Simulation summary

r²SCAN ΔSCF on r²SCAN+rVV10 geometries run on bare Si0.5Ge0.5(100), with buckled dimers (p(2×2)), surface Ge atom (bonded to 3 Si, and to Al of the adsorbate; 0.3 Å below the adsorbate-free surface's top heavy atom) beside reacted AlMe2(OiPr) (split into C4H10AlO (on Ge and Si) and CH3 (on Si)), coverage 0.82 per nm² (remark: its lab check passed, but had no case like this; one random arrangement of the alloy; a 3p hole stands in for the 3d one; other products may be lower) finished: Ge 3d5/2 binding energy (referenced to the vacuum level of the adsorbate-free surface, calibrated to one measured line) = 33.92 eV, XPS chemical shift of Ge 3d5/2 from the substrate component = 0.00 eV, initial-state part of BE(Ge 3d5/2) − BE(substrate Ge 3d5/2) = -0.03 eV, final-state relaxation term in BE(Ge 3d5/2) − BE(substrate Ge 3d5/2) = 0.03 eV
PBEsol ΔSCF on r²SCAN+rVV10 geometries run on pristine p(2×2)-reconstructed Ge(100) with buckled dimers, surface Ge atom (bonded to 2 Ge, and to C of the adsorbate; level with the adsorbate-free surface's top heavy atom) beside reacted CH2 (inserted into a surface Ge-Ge bond), adsorbed at a surface density of 0.78 × 10¹⁴ per cm² (remark: a 3p hole stands in for the 3d one; other products may be lower) finished: Ge 3d5/2 binding energy (referenced to the vacuum level of the adsorbate-free surface, calibrated to one measured line) = 33.57 eV, XPS chemical shift of Ge 3d5/2 from the substrate component = -0.25 eV